Calculated properties

We ran transition-state theory on optB88-vdW//r2SCAN+rVV10 on MoO2Cl2 adsorbed on a full inhibitor layer of (dimethylamino)trimethylsilane (bound by SiMe3(NMe2) + F* → C2H6N* + SiC3H9F; 2.5 per nm²), less one molecule per cell, on amorphous HfO2 with 6.7 F per nm² (1.19 nm² cell, gas at 10 Pa) (remark: not checked against measurements; one patch of a glass that a learned potential made; the slab has a lower form; with estimated vibrations) and found that its log10 of the equilibrium fractional coverage of the molecular (non-dissociated) precursor state at 400 °C, ignoring its reactions is -4.9.